Within HSE, tetragonal Mg2SeS in P-4m2 (temperature: 300) is found to have a lattice thermal conductivity along the c axis at 300 K (BTE, HSE06) of 16.62 W/(m·K).
Within HSE, cubic BaSrAlTaO6 in F-43m (temperature: 300) is found to have a lattice thermal conductivity along the c axis at 300 K (BTE, HSE06) of 7.09 W/(m·K).